With harmonic transition-state theory on r2SCAN+rVV10//rev-vdW-DF2, we obtain for the reaction CH3O* → CH3* + O* on Sc/Si-terminated ScSi(010) (axes c < a < b) (remark: the same calculation in rev-vdW-DF2 missed its lab check on barriers; the program warned about an electronic state) a log10 of the backward rate constant in s⁻¹ (300 °C, per site at unit coverages) of -8.3.

With harmonic transition-state theory on rev-vdW-DF2, we obtain for the Langmuir–Hinshelwood step SiBr* + H* → HBr* + Si* on Si-terminated tetragonal MoSi2(112) (remark: this method missed its lab check on barriers) a log10 of the backward rate constant in s⁻¹ (300 °C, per site at unit coverages) of 11.3.

With harmonic transition-state theory on r2SCAN+rVV10//rev-vdW-DF2, we obtain for the reaction AlH(CH3)2* → AlH(CH3)* + CH3* on Al/Sc-terminated Al3Sc(111) precovered with 16.4 Al per nm² (1.16 nm² cell) (remark: the same calculation in rev-vdW-DF2 missed its lab check on clean surfaces' barriers; the surface itself rearranges; an adsorbed state may be short-lived; counts from the reactant's rearranged layer) a log10 of the backward rate constant in s⁻¹ (300 °C, per site at unit coverages) of 10.5.

With harmonic transition-state theory on RPBE//rev-vdW-DF2, we obtain for the surface reaction SiH4_ads → SiH3_ads + H_ads on Ru(0001) with 11.8 × 10¹⁴ cm⁻² of preadsorbed Si (in-plane cell area 1.02 nm²) (remark: the surface itself rearranges; the layer rearranges into a lower form than its reference; the layer has a lower arrangement that the search missed) a log10 of the backward rate constant in s⁻¹ (300 °C, per site at unit coverages) of -1.4.